Computed values

## tetragonal TiPd9Te2 in No. 123, neutral Ti-on-Te antisite defect, 24-site supercell
r²SCAN results
average outward movement of the atoms coordinating the defect site: -0.094 Å
largest displacement of a host atom: 0.182 Å

## tetragonal WCo2Ni in No. 123, neutral Co-on-W antisite defect, 32-site supercell
r²SCAN results
remark: doubtful
average outward movement of the atoms coordinating the defect site: -0.013 Å
largest displacement of a host atom: 0.026 Å

## InAl5N3As3 in Cm, neutral As vacancy (site 1 of 3), 36-atom cell
r²SCAN results
average outward movement of the atoms coordinating the defect site: -0.300 Å
largest displacement of a host atom: 0.570 Å

## Sn2Se3 in Cc, neutral Sn vacancy (4-fold site), 30-atom cell
r²SCAN results
average outward movement of the atoms coordinating the defect site: -0.377 Å
largest displacement of a host atom: 1.464 Å

## orthorhombic PbSnSeTe in No. 25, neutral Sn vacancy (next to 4 Se and 2 Te), 32-site supercell
r²SCAN results
average outward movement of the atoms coordinating the defect site: 0.131 Å
largest displacement of a host atom: 0.314 Å

## cubic ZnGaBi in No. 216, neutral Ga vacancy, 24-site supercell
r²SCAN results
average outward movement of the atoms coordinating the defect site: 0.033 Å
largest displacement of a host atom: 0.085 Å

## hexagonal SnZnSe2 in No. 186, neutral Sn vacancy, 32-site supercell
r²SCAN+D3(BJ) results
average outward movement of the atoms coordinating the defect site: -0.103 Å
largest displacement of a host atom: 0.217 Å

## tetragonal CsSrF3 in No. 127, neutral Cs-on-Sr antisite defect, 40-site supercell
r²SCAN results
average outward movement of the atoms coordinating the defect site: 0.185 Å
largest displacement of a host atom: 1.016 Å

## trigonal TiNiAl2 in No. 156, neutral Al-on-Ti antisite defect, 36-site supercell
r²SCAN results
average outward movement of the atoms coordinating the defect site: 0.005 Å
largest displacement of a host atom: 0.058 Å

## orthorhombic Zn7Se6Te in No. 44, neutral Se vacancy (site 1 of 3), 28-site supercell
PBEsol results
average outward movement of the atoms coordinating the defect site: -0.210 Å
largest displacement of a host atom: 0.758 Å

## orthorhombic Pd5AuAg2 in No. 55, neutral Ag vacancy, 32-site supercell
r²SCAN results
average outward movement of the atoms coordinating the defect site: -0.048 Å
largest displacement of a host atom: 0.084 Å

## monoclinic Ga4AlAs5 in No. 8, neutral As vacancy (site 3 of 5), 30-site supercell
r²SCAN results
average outward movement of the atoms coordinating the defect site: -0.216 Å
largest displacement of a host atom: 0.695 Å

## tetragonal Rb2NbSeCl5 in No. 107, neutral Nb vacancy, 36-site supercell
r²SCAN results
average outward movement of the atoms coordinating the defect site: -0.380 Å
largest displacement of a host atom: 2.334 Å

## monoclinic ZrNbNO3 in No. 4, neutral O vacancy (next to 2 Nb and 1 Zr), 24-site supercell
HSE06 results
average outward movement of the atoms coordinating the defect site: 0.021 Å
largest displacement of a host atom: 0.110 Å

## hexagonal Pd2Ni12Ge7 in No. 174, neutral Pd vacancy (site 1 of 2), 42-site supercell
r²SCAN results
average outward movement of the atoms coordinating the defect site: -0.013 Å
largest displacement of a host atom: 0.031 Å

## monoclinic Mg3Cd2HgTe6 in No. 8, neutral Te vacancy (site 3 of 6), 36-site supercell
HSE06 results
average outward movement of the atoms coordinating the defect site: -0.056 Å
largest displacement of a host atom: 0.925 Å

## tetragonal La3Si2N3O4 in No. 119, neutral La vacancy (12-fold site), 60-site supercell
r²SCAN results
average outward movement of the atoms coordinating the defect site: 0.047 Å
largest displacement of a host atom: 0.196 Å

## monoclinic Ge5Si11 in No. 8, neutral Si vacancy (site 7 of 11), 32-site supercell
r²SCAN results
average outward movement of the atoms coordinating the defect site: -0.116 Å
largest displacement of a host atom: 0.320 Å

## trigonal CsFeGaF6 in No. 149, neutral F vacancy, 27-site supercell
r²SCAN results
average outward movement of the atoms coordinating the defect site: -0.143 Å
largest displacement of a host atom: 1.259 Å

## Zr3Pd5 in P4/mmm, neutral Pd vacancy (site 1 of 3), 32-atom cell
r²SCAN results
average outward movement of the atoms coordinating the defect site: -0.028 Å
largest displacement of a host atom: 0.033 Å

## Ba4Zn3Ge in Pmm2, neutral Zn-on-Ge antisite, 32-atom cell
r²SCAN results
average outward movement of the atoms coordinating the defect site: -0.011 Å
largest displacement of a host atom: 0.086 Å

## orthorhombic PbGaBO4 in No. 62, neutral B vacancy, 28-site supercell
r²SCAN results
average outward movement of the atoms coordinating the defect site: 0.262 Å
largest displacement of a host atom: 0.451 Å

## monoclinic In3Ga3PAs5 in No. 6, neutral Ga vacancy (site 1 of 3), 24-site supercell
r²SCAN results
average outward movement of the atoms coordinating the defect site: -0.194 Å
largest displacement of a host atom: 0.392 Å

## tetragonal IrPt2Al3 in No. 139, neutral Al vacancy (next to 4 Al, 4 Ir and 4 Pt), 24-site supercell
r²SCAN results
average outward movement of the atoms coordinating the defect site: -0.016 Å
largest displacement of a host atom: 0.122 Å